an O vacancy near the interface of amorphous Al2O3 on amorphous InGa3Zn2O8, 3.9 Å into the amorphous InGa3Zn2O8 from interface 2, at a site bonded to 2 Ga + 1 Zn | DFT-HSE06 (remark: one site in one model; shallow levels aren't counted; a lower structure may be missing) | stable charge state at the a-InGa3Zn2O8 VBM: 2 e | stable charge state at the CBM of amorphous InGa3Zn2O8: 0.00 e
V_O + N near the interface of a-HfO2 on a-InGa3Zn2O8, depth in a-HfO2 = 0.1 Å, relative to interface 2 | TASK (remark: one site in one model; shallow levels aren't counted; includes a wider rearrangement of the stack; its depth differs with its charge) | stable charge state at the a-InGa3Zn2O8 VBM: 4 e | stable charge state at the CBM of amorphous InGa3Zn2O8: -1 e